Calculated properties

MgP2 (P4_32_12, #96); hybrid DFT (HSE06); calculated direct gap E_g^dir: 2.23 eV; calculated SOC-corrected band gap: 2.14 eV
Y4RuCu2In (R-3m, #166); DFT (r2SCAN); shear modulus: 32.2 GPa; Young's modulus (Y): 85.3 GPa; Poisson ratio: 0.32; ρ_calc: 6.60 g/cc; bulk modulus B: 79.8 GPa; A_U: 0.37
Ni2CuGe4 (R-3m, #166); DFT (r2SCAN); unscreened free-carrier plasma energy ħω_p: 6.12 eV; unscreened plasma energy (minimum over polarisation directions): 4.55 eV; energy of the lowest-lying plasmon: 17.70 eV; negative of the ratio of the real to the imaginary part of the permittivity at 633 nm: 0.25; total solar absorptance of an opaque surface: 34 %; VLT (10 nm film): 21 %
La2Co3IrP4 (P-4m2); DFT (r2SCAN); volume dependence of the magnetic moment, ∂ln m/∂ln V: 2.75; bulk modulus B: 150 GPa